With r²SCAN, we obtain for a Ga atom (bonded to 5 O at 1.82 to 2.02 Å) in amorphous InGaZnO₄ cooled from the melt at 270 K/ps (defect-free, melt-quenched sample 7) (remark: such values missed their lab check; a learned potential made the glass) a ⁷¹Ga quadrupole coupling C_Q (eQV_zz/h) of -11.0 MHz and a quadrupolar asymmetry parameter ηQ of 0.28.